First-principles data

Formula & Symmetry & Theory & Result \\
\hline
AlAu$_{6}$Ba$_{2}$Si & Immm, orthorhombic & r²SCAN & distance between the nearest gold and silicon atoms 2.47 Å; distance between the nearest gold and aluminum atoms 2.53 Å; distance between the nearest barium and gold atoms 3.46 Å \\
AcUHfO6 & P-31c & r²SCAN+U & distance between the nearest hafnium and oxygen atoms 2.09 Å; distance between the nearest uranium and oxygen atoms 2.16 Å; distance between the nearest actinium and oxygen atoms 2.56 Å \\
BeRbSbTe$_{3}$ & P2$_{1}$/m, monoclinic & r²SCAN+rVV10 & distance between the nearest beryllium and tellurium atoms 2.46 Å; distance between the nearest antimony and tellurium atoms 2.88 Å; distance between the nearest rubidium and tellurium atoms 3.67 Å \\
GaZn$_{8}$Cu$_{2}$ & C2/m, monoclinic & r²SCAN & distance between nearest zinc atoms 2.44 Å; distance between the nearest copper and zinc atoms 2.47 Å; distance between the nearest zinc and gallium atoms 2.48 Å \\